Computed values

LDA run on monoclinic Sn3GeSi2N8 (Pm, no. 6) (remark: doubtful: it includes the strain energy of another functional's geometry) finished: E_form = -0.43 eV atom⁻¹
PBE+D3(BJ) run on trigonal SiTe2 (P-3m1, no. 164) finished: cell volume per atom = 26.4 Å³ per atom
r²SCAN run on monoclinic Pb3Sn2SSe4 (Cm, no. 8) finished: theoretical band gap = 0.27 eV
AM05 run on orthorhombic barium bismuth tantalum oxide Ba2BiTaO6 (Pmm2, no. 25), [001] axis strained uniaxially by +3% finished: strain energy E_s = 1.189 meV atom⁻¹, σ_uniaxial (tensile > 0) = 0.916 GPa